Crystal & Symmetry & Case & Functional & Result \\
\hline
monoclinic AlAuO$_{12}$Sb$_{4}$ & P2/m & biaxial ε$_{∥}$ = +0.8%, (010) plane & PBE & energy relative to the unstrained cell 0.811 meV/atom; mean in-plane stress, positive in tension 1.280 GPa \\
MgCdZn2O4 & Pm & +3.6% uniaxial strain along [010], other dimensions held & PBE & energy relative to the unstrained cell 8.052 meV/atom; uniaxial stress, positive in tension 5.498 GPa \\
B3 AlP & - & under biaxial strain of +2.4% in the (110) plane & GFN1-xTB (tight binding) & energy relative to the unstrained cell 10.32 meV/atom; mean in-plane stress, positive in tension 3.147 GPa \\
ordered Hf$_{0.5}$Zr$_{0.5}$Br$_2$Cl$_2$ & #3 & +3% [100] uniaxial strain & CHGNet 0.3.0+D3(BJ) (machine-learned potential) & energy relative to the unstrained cell 1.520 meV/atom; uniaxial stress, positive in tension 0.540 GPa \\
TiTa$_2$NbC$_4$ & #160 & (0001)-plane biaxial strain: +2%, cell clamped out of plane & PET-MAD-S 1.6 (machine-learned potential) & energy relative to the unstrained cell 14.79 meV/atom; mean in-plane stress, positive in tension 10.57 GPa \\
alpha-BiI & - & +2.4% [010]/[100] shear strain & r2SCAN+D3(BJ) & energy relative to the unstrained cell 1.006 meV/atom; shear stress 0.330 GPa \\
BiNbTe4 & Imma & -1% biaxial strain in the (010) plane & PBEsol & energy relative to the unstrained cell 0.857 meV/atom; mean in-plane stress, positive in tension -0.402 GPa \\
PtPd$_2$NiSi$_4$ & #6 & under biaxial strain of +1.5% in the (001) plane & PET-OMat-S (machine-learned potential) & energy relative to the unstrained cell 3.860 meV/atom; mean in-plane stress, positive in tension 3.001 GPa \\
WMoRu6 & P-6m2 & +1% biaxial strain in the (0001) plane & PET-OMat-S (machine-learned potential) & energy relative to the unstrained cell 4.731 meV/atom; mean in-plane stress, positive in tension 5.207 GPa \\
ordered W$_{0.5}$Mo$_{0.5}$Te$_2$ & - & 2D slab, uniaxial Δa/a$_0$ = +6% at fixed transverse dimensions, with a the shortest lattice vector & PET-OMat-S (machine-learned potential) & energy relative to the unstrained cell 29.71 meV/atom; uniaxial stress, positive in tension 4.050 N/m \\
VW$_3$ & #65 & under biaxial strain of -0.5% in the (001) plane & PET-MAD-S 1.6 (machine-learned potential) & energy relative to the unstrained cell 1.005 meV/atom; mean in-plane stress, positive in tension -2.089 GPa \\
C16 Zr$_2$Ni & #140 & under biaxial strain of -1.6% in the (001) plane & EAM (force field) & energy relative to the unstrained cell 4.459 meV/atom; mean in-plane stress, positive in tension -2.573 GPa \\